Computed values

1. SrNb10SiO19 [P6_3, #173]: r²SCAN shifted to the HSE06 gap refractive index at long wavelengths 3.12, electronic permittivity 9.71, refractive index at 589 nm 3.13, birefringence at long wavelengths 0.322, birefringence at 589 nm 0.467, onset of direct absorption at 1 per μm 1.20 eV
2. Bi2Ge2Se5 [P-3m1, #164]: r²SCAN+rVV10 shifted to the HSE06 gap refractive index at long wavelengths 4.76, electronic permittivity 22.6, refractive index at 589 nm 6.65, birefringence at long wavelengths 0.192, birefringence at 589 nm 0.133, onset of direct absorption at 1 per μm 1.17 eV
3. ordered Cs0.5Na0.5FeBr4 [P-1, #2]: r²SCAN+U+rVV10 shifted to the HSE06 gap refractive index at long wavelengths 1.82, electronic permittivity 3.32, refractive index at 589 nm 1.92, birefringence at long wavelengths 0.031, birefringence at 589 nm 0.041, Abbe number 8.8
4. InGeAsS [P3m1]: r²SCAN+rVV10 shifted to the HSE06 gap refractive index at long wavelengths 3.08, electronic permittivity 9.51, refractive index at 589 nm 3.86, birefringence at long wavelengths 0.028, birefringence at 589 nm 0.135, onset of direct absorption at 1 per μm 1.25 eV
5. NiNF [P-3m1, #164]: r²SCAN+rVV10 shifted to the HSE06 gap refractive index at long wavelengths 2.58, electronic permittivity 6.66, refractive index at 589 nm 3.02, birefringence at long wavelengths 0.129, birefringence at 589 nm 0.035, onset of direct absorption at 1 per μm 2.29 eV
6. BaAgCuS2 [Cmme, #67]: r²SCAN shifted to the HSE06 gap refractive index at long wavelengths 2.53, electronic permittivity 6.39, refractive index at 589 nm 2.74, birefringence at long wavelengths 0.153, birefringence at 589 nm 0.250, onset of direct absorption at 1 per μm 2.61 eV
7. TlGdSiSe4 [P2_1, #4]: r²SCAN+rVV10 shifted to the HSE06 gap refractive index at long wavelengths 2.60, electronic permittivity 6.78, refractive index at 589 nm 2.80, birefringence at long wavelengths 0.044, birefringence at 589 nm 0.048, Abbe number 9.8
8. Ag2AuAsS4 [I-4, #82]: r²SCAN shifted to the HSE06 gap refractive index at long wavelengths 3.06, electronic permittivity 9.36, refractive index at 589 nm 3.35, birefringence at long wavelengths 0.062, birefringence at 589 nm 0.670, onset of direct absorption at 1 per μm 0.93 eV
9. AgPtInO4 [Imma, #74]: r²SCAN shifted to the HSE06 gap refractive index at long wavelengths 2.36, electronic permittivity 5.56, refractive index at 589 nm 2.53, birefringence at long wavelengths 0.079, birefringence at 589 nm 0.068, onset of direct absorption at 1 per μm 2.71 eV
10. MnCr2TaO8 [Cmmm, #65]: r²SCAN+U shifted to the HSE06 gap refractive index at long wavelengths 3.21, electronic permittivity 10.3, refractive index at 589 nm 2.37, birefringence at long wavelengths 1.352, birefringence at 589 nm 1.215, onset of direct absorption at 1 per μm 1.02 eV
11. Pb2HgNpO6 [R3, #146]: r²SCAN shifted to the HSE06 gap refractive index at long wavelengths 2.40, electronic permittivity 5.77, refractive index at 589 nm 2.52, birefringence at long wavelengths 0.045, birefringence at 589 nm 0.046, Abbe number 15
12. Na6PdCl8 [Fm-3m, #225]: r²SCAN shifted to the HSE06 gap refractive index at long wavelengths 1.67, electronic permittivity 2.79, refractive index at 589 nm 1.71, onset of direct absorption at 1 per μm 2.71 eV, computed onset above band gap 0.12 eV, onset of direct absorption at 10 per μm 2.87 eV